Simulation summary

Within r2SCAN+U+rVV10, Cu2K3Br7 in I4/mmm is found to have an interband part of Im ε(ω) at a photon energy of 0.5 eV of 6.7, an interband part of Im ε(ω) at a photon energy of 0.75 eV of 6.5, an interband part of Im ε(ω) at a photon energy of 1 eV of 8.6, an interband part of Im ε(ω) at a photon energy of 1.25 eV of 5.1, an interband part of Im ε(ω) at a photon energy of 1.5 eV of 2.3 and an interband part of Im ε(ω) at a photon energy of 2 eV of 1.0.
Within r2SCAN+rVV10 shifted to the HSE06 gap, C9H13N5O3 in P-1 is found to have a zero-frequency electronic refractive index of 1.72, an electronic contribution to the dielectric constant of 2.96, a refractive index at 589 nm of 1.76, an optical anisotropy Δn in the long-wavelength limit of 0.374, a double refraction for 589 nm light of 0.425 and an Abbe's number of 25.
Within r2SCAN+rVV10, PdSn6Bi2 in P-62m is found to have a ρλ along the worst axis of 19.2 ×10⁻¹⁶ Ω m².
GaPd2Sr2 in Fdd2 was studied in DFT-r2SCAN, where its elastic stiffness C11 equals 79.8 GPa, its elastic stiffness C12 equals 47.6 GPa, its elastic stiffness C13 equals 35.6 GPa, its elastic stiffness C22 equals 90.4 GPa, its elastic stiffness C23 equals 39.0 GPa and its elastic stiffness C33 equals 79.1 GPa.
Within DFT-r2SCAN, Al8Zn3Y3 in Immm is found to have a mean net atomic charge of Y from Bader analysis of 1.50 e, a mean net atomic charge of Zn from Bader analysis of -0.99 e and a mean net atomic charge of Al from Bader analysis of -0.19 e.
Within DFT-r2SCAN, Zn6AuRh in Fmmm is found to have a formation enthalpy of -0.2 eV atom⁻¹.
Within DFT-r2SCAN, Pb6In10S21 in C2/m is found to have a DOS effective mass m_d* of the conduction band of 0.64 m_0, an effective density of states for electrons at T = 300 K of 1.3e+19 per cm³, an energy separation between the two lowest conduction bands of 0.02 eV, a hole mass of 1.8 m_0, a hole DOS mass m_dh of 2.2 m_0 and a VB effective density of states at 300 K of 8.1e+19 per cm³.
C17H15NO4S in P-1 was studied in r2SCAN+rVV10, where its V/N equals 9 Å3/atom.